- hydrogen-passivated Si₀.₅Ge₀.₅(100)-2×1 surface with a single H bonded to every dimer atom, etch step (*GeH)(*Si)2SiF + HF(g) + H2O(g) → (*GeH)(*Si)SiF2 + *SiH + H2O(g) (HF breaking the Si-Si back bond, with H2O as the proton's relay), reacting Si initially bonded to F (1.62 Å), Si (2.35 Å), Si (2.36 Å) and Ge (2.46 Å), breaking the 2.36 Å bond, cell area 1.22 nm²: r2SCAN+rVV10 (remark: one random arrangement of the alloy) change in zero-point energy from the adsorbed reactant to the transition state -0.05 eV, ZPE correction to E_TS (referenced to the separated reactants) 0.11 eV, change in zero-point energy on co-adsorption of the two molecules before they react 0.16 eV, ZPE correction to the reaction energy (separated reactants → separated products) 0.03 eV
- dication [GaCl(H₂O)₅]²⁺ in water, octahedral coordination, spin singlet: ωB97M-V/SMD//B3LYP-D4 with no outer waters IAO-derived charge on the gallium atom 1.24 e, q_IAO(Cl ligand) -0.45 e, average IAO charge per water ligand 0.24 e, charge of the most positive hydrogen atom in the intrinsic atomic orbital basis 0.455 e
- clean W(110) surface, HfCl4 adsorbed on a full inhibitor layer of diethyl sulfide (bound by Et2S → C2H5S* + C2H5*; 2.7 per nm²), less one molecule per cell,, in-plane cell area 1.48 nm²: transition-state theory on rev-vdW-DF2//r2SCAN+rVV10 (remark: not checked against measurements; with estimated vibrations) Arrhenius parameter E_a of molecular desorption at 250 °C 2.07 eV, 150 °C rate constant for desorption as the intact molecule, as log10(k/s⁻¹) -6.4, 250 °C rate constant for desorption as the intact molecule, as log10(k/s⁻¹) -1.6, 350 °C rate constant for desorption as the intact molecule, as log10(k/s⁻¹) 1.6
- AlN (wurtzite), Be content 12.5% and Sn content 12.5% of cation sites, zero stress, one Al₃₆Be₆Sn₆N₄₈ special quasirandom structure (SQS): r²SCAN (remark: the same calculation in r2SCAN+rVV10 missed its lab check) electronic dielectric constant in the basal plane 4.61, ε_zz^∞ (z ∥ c) 4.86
- GaMe2Cl adsorbed on bare Cu(111), coverage 1.14 per nm², reacted: split into GaC2H6 (on Cu) and Cl (on Cu), 1 Ga-Cl bond opened: r2SCAN+rVV10 (remark: this method missed its lab check; counts from the monomer, though the vapour can be largely dimers) reactive adsorption energy from the gas (negative if exothermic) -1.57 eV
- amorphous InGaZnO_x (In/Ga/Zn molar ratio 1/1/2), O atom (bonded to 1 In, 1 Ga and 2 Zn; 3.21 Å from the defect) at an O vacancy holding two H (charge 0; as two H on metals; the missing O was bonded to 1 In, 1 Ga and 2 Zn; nearest metals In at 1.9 Å, Zn at 2.4 Å, Zn at 2.4 Å, Ga at 2.7 Å and Zn at 3.4 Å): r²SCAN (remark: not checked against measurements; a learned potential made the glass; includes a lasting rearrangement of the glass; with the core hole its sign may differ) initial-state O 1s core-level shift (CLS) from the mean O binding energy in the defect-free film 0.07 eV, initial-state contribution to the O 1s binding energy shift, referenced to the same atom with no defect present -0.06 eV
- monoclinic ZrO₂ in P2₁/c, #14, iridium-for-zirconium substitution (Ir(Zr)), charge-state-specific ground-state geometry: HSE06 (remark: the supercell may bias an open shell's anisotropy; not checked against measurements) lowest eigenvalue of the elastic dipole tensor in charge state 0 (positive for lattice expansion) -9.9 eV, middle principal value of the elastic dipole tensor P_ij at q = 0 (positive = expands the crystal) -1.9 eV, maximum eigenvalue of the elastic dipole tensor P_ij for q = 0 (positive = expansive) 1.8 eV
- zirconium phosphide ZrP in Fm-3m, #225, geometry optimized at the r²SCAN level: LAK + Boltzmann transport with a constant relaxation time (remark: the same calculation in r2SCAN missed its lab check on Hall coefficients for a constant mean free path) ordinary Hall coefficient for ω_cτ ≪ 1 at 295 K (R_H < 0 for electrons) -2.06 ×10⁻¹⁰ m³/C
- substitutional S on the Sc site at the Σ5 (210)[001] symmetric tilt grain boundary in L1₂-ordered Al₃Sc, Γ = 1/1.12 atoms/nm²: r²SCAN (remark: not checked against measurements; the solute relaxes over 1 Å off that site) segregation energy at the most stable site, relative to a substitutional site in bulk Al₃Sc (negative = favorable segregation) -1.31 eV
- the reaction Mo((CH3)3CNH)(NH2)* → Mo((CH3)3CNH2)(NH)* on Mo/N-terminated β-Mo2N(001): harmonic transition-state theory on optB88-vdW//rev-vdW-DF2 (remark: the same calculation in rev-vdW-DF2 missed its lab check on barriers; the program warned about an electronic state) 200 °C forward rate constant, log10(k/s⁻¹) -8.1, 300 °C forward rate constant, log10(k/s⁻¹) -4.2, 400 °C forward rate constant, log10(k/s⁻¹) -1.5
- a-InGaZnO₄ (cooling rate 3 K/ps), O atom (bonded to 1 In, 2 Ga and 1 Zn; 3.57 Å from the defect) at an O vacancy (charge 0; the missing O was bonded to 1 In, 1 Ga and 2 Zn; nearest metals Zn at 1.4 Å, Zn at 1.7 Å, In at 2.3 Å, Ga at 2.7 Å and Ga at 3.1 Å): r²SCAN (remark: such values missed their lab check; a learned potential made the glass; includes a lasting rearrangement of the glass) ¹⁷O quadrupole coupling C_Q (eQV_zz/h) 3.58 MHz, EFG tensor asymmetry 0.55
- single Si-for-Ni substitution (site depth 3.8 Å) in Ni-terminated δ-Ni₂Si(100), off-site relaxation of Si, indices for a cell with b < a < c: rev-vdW-DF2 (remark: run without spin, though it may be magnetic; a host atom moved far off its site) height h of Si above the top atoms of the bare surface -1.84 angstrom, Si displacement from the ideal lattice site 1.95 angstrom, shortest Si–Ni distance 2.24 angstrom, d_Si–Si (Si atom to closest Si) 2.47 angstrom, partial charge on Si from Bader analysis 0.51 e, Δr_max (host atoms) 1.21 angstrom
- gas-phase DI channel e⁻ + SiFCl → 2e⁻ + SiCl⁺ + F: ωB97M-V//ωB97X-D3(BJ) (remark: not checked against measurements) reaction threshold energy from thermochemistry at 0 K 13.53 eV
- CCHCH(C)O* fragmentation step giving CCHO* + CHC* on an Ir(211) slab: optB88-vdW//rev-vdW-DF2 (remark: the same calculation in rev-vdW-DF2 missed its lab check) activation energy from the adsorbed reactant 0.64 eV
- the first transition state in the aqueous cleavage of the Si-N bond of SiF3-NHSiH3 (a cluster model of silicon nitride) by HF2⁻, no further explicit waters, etchant at 1 mol/L, associative path; at this point: Si-F forms: B3LYP-D4/C-PCM Si–N_LG distance (LG: leaving group) 1.662 angstrom, abs(ν_imag) 41 cm^-1, bond-forming Si–F distance 3.011 angstrom, ∠(forming bond, bond to LG) 64 deg
- titanium nitride TiN in Fm-3m, #225, interstitial sulfur (Sᵢ) diffusion, host N pushed off its site and replaced by S in the relaxed initial state: r2SCAN+rVV10 + harmonic transition-state theory on rescaled r2SCAN geometries and vibrations (remark: not checked against measurements; the small cell strains the interstitial, raising its energy; the small cell strains the saddle, raising its energy; most of the impurity would be trapped at vacancies, so a measured diffusivity would be lower) log₁₀ D (D in m²/s) at 100 °C -46.8, log₁₀ D (D in m²/s) at 400 °C -28.9, log₁₀ D (D in m²/s) at 800 °C -20.7, Arrhenius activation energy E_a of diffusion at 400 °C 2.96 eV, log10 D_0 (D_0 in m²/s, T = 400 °C) -6.8
- cleavage of the Si–N bond by aqueous F⁻ in the Si(CH₃)(OH)₂-NHSiH₃ cluster model of SiCN, 3 added explicit waters, c(etchant) = 1 mol/L, along the associative path: ωB97M-V/SMD//B3LYP-D4 (remark: this method missed its lab check; ωB97M-V's Si-N barriers are far below those from measured etch rates) Gibbs free energy barrier at 25 °C (largest rise from the reactants or any preceding minimum) 78.2 kJ/mol, log10 of the reaction rate per bond in 1/s from the Eyring equation at 25 °C with 1 M etchant -0.9, dilute-limit log k at 25 °C (k = second-order Eyring rate constant per bond in M⁻¹ s⁻¹) -0.9
- CuAu-type InGaAs₂, sodium interstitial (Naᵢ), chemically ordered alloy, most stable configuration on the diffusion path: r²SCAN (remark: a rival form or path lies close; not checked against measurements) relaxation volume (charge state +1, electron reservoir at the VBM) 17.4 Å3, defect relaxation volume in charge state +1 at E_F = E_CBM 32.8 Å3
- β-Si3N4(0001) with 6.0 NH2 and 6.0 NH per nm², Al atom (in C4H10Al; bonded to 2 C, and to 3 N of the surface) of the adsorbed product of the step N-H* + AlEt3 → N-AlEt2* + C2H6, coverage 0.67 per nm²: HSE06 ΔSCF on r2SCAN+rVV10 geometries (remark: its lab check passed, but had no case like this; its calibration, in a metal, may not carry over; the product may have lower forms) BE(Al 2p3/2) relative to E_vac of the surface prior to adsorption (single-line experimental calibration) 76.45 eV
- neutral Ga atom interacting with a neutral Ir atom in vacuum, lowest-energy spin-unrestricted solution found: scalar-relativistic PBE0 (remark: unlike r2SCAN's) number of excess majority-spin electrons at a distance of 1.6 Å 0.00
- SiH2F2 adsorbed on Ni/Si-terminated NiSi(010) (axes b < a < c): rev-vdW-DF2 nearest surface Ni distance from adsorbate Si 2.25 angstrom, nearest surface Ni distance from adsorbate H 1.60 angstrom, d_max(F-Si) within the adsorbate 1.61 angstrom, d_max(Si-H) within the adsorbate 1.70 angstrom
- clean α-Al₂O₃(0001), etch step CH3Cl(g) → CH3 (on 1 O) + Cl (on 1 Al) (CH3Cl breaking its C-Cl bond), 1.37 nm² slab cell: transition-state theory on ωB97M-V//r2SCAN+rVV10 (remark: not checked against measurements) log10 of the reaction rate per free site (s⁻¹) from the gas at 1 Torr and 250 °C -3.1, log10 of the reaction rate per free site (s⁻¹) from the gas at 1 Torr and 600 °C -1.2, base-10 logarithm of the forward rate constant in s⁻¹ at 25 °C, with the adsorbed state as the initial state -10.2, base-10 logarithm of the forward rate constant in s⁻¹ at 250 °C, with the adsorbed state as the initial state -0.7, base-10 logarithm of the forward rate constant in s⁻¹ at 600 °C, with the adsorbed state as the initial state 4.3
- α-quartz SiO₂, hydrogen-fluorine pair (Hᵢ–Fᵢ), charge-state-specific ground-state geometry: r²SCAN (remark: the supercell may bias an open shell's anisotropy; not checked against measurements) lowest principal value of the force dipole tensor at defect charge q = +1, Fermi level at the top of the valence band (positive when it dilates the crystal) -2.7 eV, elastic dipole P_mid (intermediate eigenvalue, positive for outward expansion of the crystal), charge +1, E_F = VBM -0.4 eV, largest elastic dipole eigenvalue at charge +1, Fermi energy at the valence-band maximum (positive if the lattice expands) 10.5 eV
- an isolated pair of neutral Ti and Hg atoms, lowest electronic state found, head-on collision, by centre-of-mass energy: scalar-relativistic ωB97M-V (remark: not checked against measurements) minimum approach distance at an energy of 1 eV 2.352 angstrom, minimum approach distance at an energy of 3 eV 2.062 angstrom, minimum approach distance at an energy of 10 eV 1.738 angstrom, minimum approach distance at an energy of 30 eV 1.435 angstrom, minimum approach distance at an energy of 100 eV 1.126 angstrom, minimum approach distance at an energy of 300 eV 0.877 angstrom